B2 ruthenium monoaluminide [Pm-3m], magnesium-on-aluminum substitution | DFT-r2SCAN (remark: not checked against measurements) | isotropic principal value of the elastic dipole (positive if it expands the crystal) 4.0 eV
3C-SiC [F-43m], interstitial Mg, in the lowest form on its migration path | DFT-PBEsol (remark: not checked against measurements) | isotropic principal value of the elastic dipole (positive if it expands the crystal) (charge +2, Fermi level at the valence band top) 18.8 eV
diamond cubic elemental silicon, silicon vacancy, in its lowest form at each charge | DFT-r2SCAN | isotropic principal value of the elastic dipole (positive if it expands the crystal) (charge +2, Fermi level at the valence band top) -2.6 eV
wolfram [Im-3m], substitutional lithium impurity | RPBE (remark: the same calculation in PBEsol missed its lab check) | isotropic principal value of the elastic dipole (positive if it expands the crystal) -5.2 eV